First-principles data

TiBrCl in P3̄m1, trigonal | r2SCAN+rVV10 | magnetic moment 0.00 μB per atom
SnCaI₄ in C2/m, monoclinic | HSE06+D3 | theoretical least direct gap 2.83 eV | density 4.79 g/cm³ | energy above competing phases 2 meV/atom
MgTeO₄ in P2/c, monoclinic | HSE06 hybrid DFT | theoretical least direct gap 3.76 eV
PbCd2F6 in P-31m, (11-20) surface | HSE06, with the vacuum from r2SCAN+rVV10 | ionisation energy by HSE06 7.61 eV | electron affinity by HSE06 2.78 eV
Cs2LiLuCl6 in Fm-3m | G0W0 from r2SCAN | theoretical excess of the least direct gap over the band gap by G0W0, before the exciton 0.00 eV
Os₃WB₄ in Fmm2, orthorhombic | r2SCAN meta-GGA | density 15.76 g/cm³ | energy above competing phases 64 meV/atom | cohesive energy 7.37 eV/atom | states at Fermi level 0.34 per eV per atom
Pd₃Th in Pm3̄m, cubic | r2SCAN meta-GGA | volume 18.5 Å³ per atom
(101)-oriented SnTiSb surface in Pnma, orthorhombic | RPBE | adsorption energy of H by RPBE -0.25 eV